crystal & space group & functional & result \\
\hline
orthorhombic VOTe & No. 59 & r2SCAN+rVV10 & d$_{NN}$(V–O) 1.96 Å; d$_{NN}$(V–Te) 3.01 Å \\
rhombohedral Sr$_3$BiO$_6$ & No. 148 & r2SCAN & d$_{NN}$(Bi–O) 2.11 Å; d$_{NN}$(Sr–O) 2.46 Å \\
monoclinic BaYCoMnO$_5$ & No. 6 & r2SCAN & d$_{NN}$(Co–O) 1.94 Å; d$_{NN}$(Mn–O) 1.96 Å; d$_{NN}$(Y–O) 2.36 Å; d$_{NN}$(Ba–O) 2.72 Å \\
cubic Ca$_{19}$Ag$_8$N$_7$ & No. 225 & r2SCAN & d$_{NN}$(Ca–N) 2.33 Å; nearest-neighbour spacing d(Ag–Ag) 2.96 Å \\
orthorhombic NaGaH$_4$ & No. 63 & r2SCAN & d$_{NN}$(Ga–H) 1.58 Å; d$_{NN}$(Na–H) 2.27 Å \\
triclinic Mn$_3$O$_5$ & No. 2 & r2SCAN+U & d$_{NN}$(Mn–O) 1.86 Å \\
orthorhombic BiO(IO$_3$) & No. 29 & r2SCAN+rVV10 & d$_{NN}$(I–O) 1.83 Å; d$_{NN}$(Bi–O) 2.27 Å \\
tetragonal ordered Hf$_{0.875}$Zr$_{0.125}$O$_2$ & No. 119 & r2SCAN & d$_{NN}$(Hf–O) 2.05 Å; d$_{NN}$(Zr–O) 2.07 Å \\